According to r2SCAN+rVV10 and r2SCAN, defect chalcopyrite HgIn2Se4 has a position of the strongest Raman peak of 133 cm-1, a % of total integrated Raman intensity in the dominant peak of 65, a Raman scattering efficiency of the most intense mode of 8000 ×10⁻⁹ per cm per sr, a Raman scattering efficiency dS/dΩ summed over all modes of 12000 ×10⁻⁹ per cm per sr and an average high-frequency dielectric constant ε∞ of 7.70.
At the r2SCAN level, Ca3Lu4O9 (R3) shows a position of the strongest Raman peak of 394 cm-1, a % of total integrated Raman intensity in the dominant peak of 20, a Raman scattering efficiency of the most intense mode of 31 ×10⁻⁹ per cm per sr, a Raman scattering efficiency dS/dΩ summed over all modes of 160 ×10⁻⁹ per cm per sr and an average high-frequency dielectric constant ε∞ of 3.71.
According to r2SCAN, perovskite HoO3Sc has a position of the strongest Raman peak of 454 cm-1, a % of total integrated Raman intensity in the dominant peak of 16, a Raman scattering efficiency of the most intense mode of 52 ×10⁻⁹ per cm per sr, a Raman scattering efficiency dS/dΩ summed over all modes of 320 ×10⁻⁹ per cm per sr and an average high-frequency dielectric constant ε∞ of 4.35.
According to r2SCAN, Ba2ClCuO2 (R-3m) has a position of the strongest Raman peak of 255 cm-1, a % of total integrated Raman intensity in the dominant peak of 87, a Raman scattering efficiency of the most intense mode of 240 ×10⁻⁹ per cm per sr, a Raman scattering efficiency dS/dΩ summed over all modes of 270 ×10⁻⁹ per cm per sr and an average high-frequency dielectric constant ε∞ of 3.50.
According to r2SCAN+rVV10 and r2SCAN, BaV2F12 (barium vanadium fluoride) (C2) has a position of the strongest Raman peak of 661 cm-1, a % of total integrated Raman intensity in the dominant peak of 19, a Raman scattering efficiency of the most intense mode of 69 ×10⁻⁹ per cm per sr, a Raman scattering efficiency dS/dΩ summed over all modes of 360 ×10⁻⁹ per cm per sr and an average high-frequency dielectric constant ε∞ of 2.50.
At the r2SCAN level, Ba4C2CuLiO10 (I-42m) shows a position of the strongest Raman peak of 580 cm-1, a % of total integrated Raman intensity in the dominant peak of 53, a Raman scattering efficiency of the most intense mode of 630 ×10⁻⁹ per cm per sr, a Raman scattering efficiency dS/dΩ summed over all modes of 1200 ×10⁻⁹ per cm per sr and an average high-frequency dielectric constant ε∞ of 3.65.
According to r2SCAN, Heusler Co2MnGa (Fm-3m) has a position of the strongest Raman peak of 227 cm-1.
At the r2SCAN+rVV10 and r2SCAN level, Cu2GaAlTe4 (I-4) shows a position of the strongest Raman peak of 135 cm-1, a % of total integrated Raman intensity in the dominant peak of 56, a Raman scattering efficiency of the most intense mode of 11000 ×10⁻⁹ per cm per sr, a Raman scattering efficiency dS/dΩ summed over all modes of 21000 ×10⁻⁹ per cm per sr and an average high-frequency dielectric constant ε∞ of 9.99.
At the r2SCAN level, K3B3O4(OH)4·2H2O (Cmc2_1) shows a position of the strongest Raman peak of 3270 cm-1, a % of total integrated Raman intensity in the dominant peak of 25, a Raman scattering efficiency of the most intense mode of 45 ×10⁻⁹ per cm per sr, a Raman scattering efficiency dS/dΩ summed over all modes of 180 ×10⁻⁹ per cm per sr and an average high-frequency dielectric constant ε∞ of 2.32.
According to r2SCAN, CaAgRhF6 (P42nm) has a position of the strongest Raman peak of 528 cm-1, a % of total integrated Raman intensity in the dominant peak of 40, a Raman scattering efficiency of the most intense mode of 880 ×10⁻⁹ per cm per sr, a Raman scattering efficiency dS/dΩ summed over all modes of 2200 ×10⁻⁹ per cm per sr and an average high-frequency dielectric constant ε∞ of 2.87.
According to r2SCAN, Sc2Zr8O19 (scandium zirconium oxide) (P-4m2) has a position of the strongest Raman peak of 308 cm-1, a % of total integrated Raman intensity in the dominant peak of 15, a Raman scattering efficiency of the most intense mode of 83 ×10⁻⁹ per cm per sr, a Raman scattering efficiency dS/dΩ summed over all modes of 560 ×10⁻⁹ per cm per sr and an average high-frequency dielectric constant ε∞ of 5.01.
At the r2SCAN+rVV10 and r2SCAN level, InPSe2S2 (C2) shows a position of the strongest Raman peak of 180 cm-1, a % of total integrated Raman intensity in the dominant peak of 37, a Raman scattering efficiency of the most intense mode of 3400 ×10⁻⁹ per cm per sr, a Raman scattering efficiency dS/dΩ summed over all modes of 9100 ×10⁻⁹ per cm per sr and an average high-frequency dielectric constant ε∞ of 5.95.